Simulation summary

Compound; Symmetry; System; Method; Remark; γ_surf [J/m2]
(100)-oriented triclinic Ag7Al3 surface; P-1, #2; slab thickness = 7.8 Å; LDA; doubtful: it includes the strain energy of another functional's geometry; 1.36